free-standing wz-GaN(10-10) (bulk space group P6_3mc, thickness of 6 cation layers) ((2×1) cell, 2 HCl(ads)/33 Å² on each side) was studied in one-shot HSE06 on r2SCAN+rVV10 orbitals and geometries (remark: not checked against measurements), where its surface energy per unit area (mean of both faces, relative to the crystal and free HCl at 0 K) equals -0.9 J/m2, its energy above the bulk hexagonal wurtzite phase (P63mc) plus free HCl at 0 K equals -153.0 meV per cation and its ΔE_ads per HCl vs. the bare slab (exothermic if negative) equals -2.765 eV. A C atom (in CH3; bonded to 3 H, and to Si of the surface; one of 2 alike) of reacted InMe3 (split into CH3In (on Ni and Si) and 2 × CH3 (on Si)) on NiSi(010) (clean surface, Pnma indexing, b = shortest axis) (surface coverage 0.89 nm⁻²) was studied in PBEsol ΔSCF on r2SCAN+rVV10 geometries (remark: not checked against measurements; the thin slab distorts; the surface is metastable, as it has a lower form; other products may be lower), where its ΔBE(C 1s) vs. C bonded to 3 H and In in InMe3(g) (adsorbate-free surface work function added) equals -1.09 eV. the gas-phase dissociative ionization e⁻ + Pt(PF3)3 → Pt(PF3)2⁺ + PF3 + 2 e⁻ was studied in PBE0-D3(BJ)//ωB97X-D3(BJ) (remark: not checked against measurements), where its E_th (thermochemical, 0 K) equals 9.98 eV. Within harmonic transition-state theory on r2SCAN+rVV10//rev-vdW-DF2, the elementary step MoO2Cl2* + SiH3* → MoO2Cl* + SiH3Cl* on Si-terminated Mo3Si(110) (remark: the same calculation in rev-vdW-DF2 missed its lab check on barriers) is found to have a log10 of the forward rate constant in s⁻¹ at 200 °C, per site at unit coverages of 2.5, a log10 of the forward rate constant in s⁻¹ at 300 °C, per site at unit coverages of 4.3, a log10 of the forward rate constant in s⁻¹ at 400 °C, per site at unit coverages of 5.6 and a log10 of the reverse rate coefficient in s⁻¹ per surface site at 300 °C, for unit coverages of the reacting species of 2.1. The Hf-O pair (Hf_In–O_i) in monoclinic indium gallium zinc oxide (InGaZnO4) [P2/m] (Ga and Zn ordered in rows, charge 0, spin 1/2, on the In site with 6 O at a mean 2.19 Å, about Cs symmetry, nucleus: Hf with 7 O at 2.08 to 2.19 Å, part of the defect, 2.08 Å from the atom with the most spin) was studied in HSE06 (remark: this charge is never the stable one; the isotropic part lacks core polarization), where its isotropic hyperfine coupling constant of ¹⁷⁷Hf equals -28.8 MHz and its axial hyperfine constant b of hafnium-177 with A∥ = a + 2b equals -0.94 MHz. Within a collision-limit estimate on PBE0-D3(BJ), the gas-phase reaction MgCp2(NH2Me) → MgCp2 + MeNH2 (remark: not checked against measurements) is found to have an upper bound on log10(k∞/s⁻¹) at 200 °C of 11.8 and an upper bound on log10(k∞/s⁻¹) at 300 °C of 12.7. SiH3CH3 adsorbed on Ni-terminated δ-Ni2Si(100) (axes b < a < c) was studied in rev-vdW-DF2, where its change in zero-point energy upon adsorption equals -0.01 eV, its net Bader charge of the adsorbate equals 0.05 e, its work function change upon adsorption at one adsorbate per 1.05 nm² equals -0.11 eV and its highest harmonic wavenumber of the adsorbate equals 3023 1/cm. A Zn atom (bonded to 4 O at 1.98 to 2.09 Å) in a-GaZnO (Ga:Zn = 1:1) (melt-quench model no. 1, without defects) was studied in r2SCAN (remark: such values missed their lab check; a learned potential made the glass), where its ⁶⁷Zn NMR quadrupolar coupling parameter C_Q equals 7.2 MHz and its quadrupolar asymmetry equals 0.13. one platinum atom adsorbed on the bare (0001) face of β-phase Si3N4 was studied in rev-vdW-DF2 (remark: the same calculation in r2SCAN+rVV10 missed its lab check on metal adatoms; the surface is metastable, as it has a lower form), where its E_ads (vs. isolated atom, negative = bound) equals -5.533 eV. The band of the symmetric C-H stretch of CH2 bonded to C and N (the lower in wavenumber of 2 such; one mode per cell) at the reacting site after the step Hf(NEtMe)4 → Hf(NEtMe)3* + NEtMe* on clean p(2×2)-reconstructed Si(100) surface with asymmetric dimers (in-plane cell area of 1.2 nm²) was studied in r2SCAN+rVV10 (remark: not checked against measurements; this method's intensities are noisy on Si and Ge, and weak ones by twofold or more; the product may have lower forms), where its IR intensity per cell from the dynamic dipole normal to the surface equals 13 km/mol. the gas-phase reaction MoO2Br2 + SiH(NH2)3 → MoH(O)(OSi(NH2)3)Br2 (second reactant: a molecular model of a hydride on nitride; surface modeled: silicon nitride) was studied in PBE0-D3(BJ)//ωB97X-D3(BJ) (remark: not checked against measurements; the new group bends back onto the metal, which a surface may not allow), where its ΔH_rxn at 298 K equals -111.9 kJ mol⁻¹. Within r2SCAN, BaTiO3 [P4mm] (tetragonal perovskite structure, in shear on (010) along [001], other stresses relaxed) (remark: in r2SCAN the structure is unstable, or nearly so, even before it's strained) is found to have a change in volume when sheared to 12.2% strain of 4.0 %, a change in volume when sheared to 14% strain of 5.3 %, a change in volume when sheared to 14.8% strain of 5.9 %, a change in volume when sheared to 15.8% strain of 6.9 % and a change in volume when sheared to 17.5% strain of 9.1 %.